First-principles data

FrAgCu2TeSe (#8), periodic 1/1 multilayer by r2SCAN+D3(BJ)-ATM => mean electron effective mass 0.46 m_e
Al2BAs2Sb (#44) by PBEsol (remark: doubtful) => mean electron effective mass 0.33 m_e
Ag2LiInBr2Cl4 (#1) by PBEsol => mean electron effective mass 0.38 m_e
Sr2Sn (#225) by r²SCAN => mean electron effective mass 0.53 m_e
cubic perovskite CsHgF3 by LDA => mean electron effective mass 0.32 m_e
KRbCaZn2Se4 (#8) by optB88-vdW => mean electron effective mass 0.21 m_e
BaTeF6 (#12) by HSE06 (remark: doubtful) => mean electron effective mass 1.23 m_e
Hf2TiS4Se2 (#8) by LDA (remark: doubtful: the gap is so narrow that the bands may be inverted) => mean electron effective mass 0.59 m_e
RbPBr6 (C2/m) by PBEsol (remark: doubtful: the gap is so narrow that the bands may be inverted) => mean electron effective mass 0.44 m_e
Hf2Sn3S4Se6 (P3m1) by HSE06+D3(BJ) => mean electron effective mass 0.45 m_e
CsTl2BiF6 (#146) by r²SCAN => mean electron effective mass 0.99 m_e
RbK2Cu3Cl6 (#12) by r²SCAN => mean electron effective mass 0.64 m_e
Cs2AgI (#123) by r²SCAN (remark: doubtful) => mean electron effective mass 0.44 m_e
ordered Ba0.5Ca0.5MoO4 (#82) by r²SCAN (remark: doubtful) => mean electron effective mass 2.43 m_e
Rb2SeSO5 (P1) by r2SCAN+rVV10 (remark: doubtful) => mean electron effective mass 4.21 m_e
LaInSe3 (#62) by r²SCAN => mean electron effective mass 0.52 m_e
ZnSbI (#63) by r2SCAN+D3(BJ) => mean electron effective mass 0.19 m_e
MgSnF6 (#149) by r²SCAN => mean electron effective mass 0.63 m_e
LuScO3 (#11) by AM05 => mean electron effective mass 1.30 m_e
ordered Zn0.5Cd0.5N6 (#1) by r²SCAN (remark: doubtful) => mean electron effective mass 1.24 m_e
InAl3BN5 (R3m) by PBEsol => mean electron effective mass 0.33 m_e
ordered Cs0.5K0.5HBr2 (#97) by LDA => mean electron effective mass 0.33 m_e
Mg4BiPN6 (Cm) by r²SCAN => mean electron effective mass 0.38 m_e
CsSrP (P4/nmm) by SCAN => mean electron effective mass 0.28 m_e